{"formula": "C3O3N3Br3", "sg": "Fmm2", "xc": "rev-vdW-DF2", "density [g/cm³]": 2.89}
{"formula": "WCsOF5", "sg": "Imm2", "xc": "r2SCAN+rVV10", "density [g/cm³]": 3.87, "cohesive energy [eV/atom]": 4.98}